Calculations on thermal ALD of Ni2Al3 on Al-terminated Ni2Al3(10-11) from Ni(Me-amd)2, then AlCl3, then H2 (doses: 10 Pa for 2 s then 100 Pa for 10 s then 100 Pa for 10 s, with 5 s purges, Me-amd: N,N'-dimethylacetamidinate) with a mean-field microkinetic model on rev-vdW-DF2 (worse than guessing on published processes) (remark: this model missed its lab check; growth from the precursor alone may be false; the precursor already loosens a ligand as it lands; the model has no sink for the precursor's carbon, so any that stays limits growth; saturation is unsure, as dense layers rebuild the surface; no growth of Ni2Al3, with solid C favoured; that may be false, as this functional puts deposition too far uphill) yield a net growth per cycle of aluminum at a deposition temperature of 200 °C of 0.00 atoms/nm² and a net growth per cycle of nickel at a deposition temperature of 200 °C of 0.12 atoms/nm².